Simulation summary

## Ta(HCl)NCl adsorbed on N-terminated ε-TaN(10-11)
rev-vdW-DF2 results
remark: some starts fell apart, so it may be short-lived
closest Ta(ads)–N(surf) contact: 2.00 Å
shortest Ta-Ta bond length at the adsorbate/surface interface: 2.68 Å
closest Cl(ads)–Ta(surf) contact: 2.64 Å
closest N(ads)–Ta(surf) contact: 2.08 Å
length of the longest Ta-Cl bond within the adsorbed species: 2.66 Å
intra-adsorbate Cl–H bond length: 1.31 Å